According to PBEsol ΔSCF on r2SCAN+rVV10 geometries, an N atom (bonded to 2 C and Ga; accepting an H bond from O; one of 2 alike) of intact adsorbed Ga(NMe2)3 on α-cristobalite SiO₂ (101) with silanol number α_OH = 4.9 nm⁻² (single silanols) (adsorbed at an areal density of 0.61/nm²) (remark: its lab check passed, but had no case like this; at best metastable, as a reacted form is lower) has a BE(N 1s) relative to E_vac of the surface prior to adsorption (single-line experimental calibration) of 404.22 eV.
According to r2SCAN ΔSCF on r2SCAN+rVV10 geometries, an N atom (bonded to 2 C and Mo, and to Ru of the surface; one of 3 alike) of intact adsorbed Mo(NMe2)4 on bare Ru(0001) (coverage 0.99 per nm²) (remark: its lab check passed, but had no case like this) has an E_B(N 1s) (E_F = 0, calibrated to one experimental line) of 398.98 eV.